DFT results

TaOsSb [F-43m, No. 216] | DFT-r2SCAN | density: 13.78 g/cc | cohesive energy (E_coh): 6.55 eV/atom
K2CrHCl4 [P4/mmm, No. 123] | r²SCAN+U | density: 2.30 g/cc
Sc3NiCuSi [P2_1/m, No. 11], no spin | DFT-r2SCAN | density: 4.50 g/cc | cohesive energy (E_coh): 4.74 eV/atom | D(EF): 0.78 per eV per atom
Ti2VAl [Fm-3m, No. 225] | DFT-r2SCAN | density: 4.51 g/cc | decomposition energy ΔEd (compound minus competing phases): 22 meV atom⁻¹ | cohesive energy (E_coh): 4.67 eV/atom | D(EF): 0.54 per eV per atom